With r2SCAN+rVV10, we obtain for the YP₂(111̄) surface [P2₁/c] a surface energy of 1.2 J/m².
With DFT-r2SCAN, we obtain for the CuZnS₂(114) surface [P4̄m2] a surface energy of 0.6 J/m².
With r2SCAN+rVV10, we obtain for the BaAuP(101̄3) surface [P6₃/mmc] a surface energy of 1.0 J/m².
Calculations on the (001) surface of Nb2Sn5 [P-1] with r2SCAN+rVV10 yield a surface energy of 0.7 J/m².
With r2SCAN+rVV10, we obtain for the Hf₂Bi(001) surface [I4/mmm] a surface energy of 1.0 J/m².
With DFT-PBE, we obtain for the CaCoSi(001) surface [P4/nmm] (NM calculation) a surface energy of 0.4 J/m².
With DFT-PBE, we obtain for the CsNi₄Ga₂Se₂(001) surface [P4/mmm] (alternative termination, non-spin-polarized) a surface energy of 0.5 J/m².
With DFT-r2SCAN, we obtain for the (331) surface of CuS [F-43m] a surface energy of 0.6 J/m².
Calculations on the SrIr₂Al₄(110) surface [I4/mcm] with DFT-r2SCAN yield a surface energy of 1.2 J/m².
Calculations on the NiSi₂(011) surface [Pnnm] (NM calculation) with DFT-r2SCAN yield a surface energy of 1.2 J/m².
Calculations on the Pt₂ZnAl(331) surface [Fm3̄m] with DFT-r2SCAN yield a surface energy of 1.3 J/m².
Calculations on the (221) surface of La3Sc [Pm-3m] with DFT-PBE yield a surface energy of 0.9 J/m².
With DFT-r2SCAN, we obtain for the LaPd₃Ga₂(101̄1) surface [P6/mmm] a surface energy of 1.2 J/m².
With DFT-r2SCAN, we obtain for the Ca₂IrB(101̄0) surface [P3̄m1] a surface energy of 0.9 J/m².
Calculations on the (100) surface of CrTiO5 [C2/c] (no spin) with r2SCAN+rVV10 yield a surface energy of 0.5 J/m².
Calculations on the KAuGe(101̄3) surface [P6₃/mmc] with DFT-PBE yield a surface energy of 0.4 J/m².
Calculations on the (001) surface of LiAlGeSe4 [I222] with r2SCAN+rVV10 yield a surface energy of 0.2 J/m².
With r2SCAN+rVV10, we obtain for the (110) surface of InPS4 [C2/m] a surface energy of 0.2 J/m².
With DFT-r2SCAN, we obtain for the MgCoGa₂(110) surface [Pnma] (NM calculation) a surface energy of 1.4 J/m².
Calculations on the K₂BaTe₂(011̄1) surface [P3̄m1] with r2SCAN+rVV10 yield a surface energy of 0.3 J/m².
Calculations on the RbKAl₂Ge₂(0001) surface [R3m] with DFT-r2SCAN yield a surface energy of 0.1 J/m².
With DFT-PBE, we obtain for the bcc W(110) surface a surface energy of 3.3 J/m². Experimentally, W (Im-3m) has a mean surface energy of 2.765 J/m².
Calculations on the (111) surface of ScGa [Cmcm] with DFT-PBE yield a surface energy of 1.1 J/m².
With r2SCAN+rVV10, we obtain for the (0001) surface of RbTa3SnSb4 [P6/mmm] (another cut) a surface energy of 0.3 J/m².